{"formula": "Mn substituting for Cu at the Σ5 (310)[001] symmetric tilt grain boundary in θ-CuAl2", "case": "solute coverage 1.1 atoms/nm²", "xc": "RPBE", "remark": "not checked against measurements; may include another fault beside the boundary; the solute's site lies off the boundary plane", "segregation energy relative to the equivalent site in bulk CuAl2 (negative if bound), most stable site [eV]": 0.02}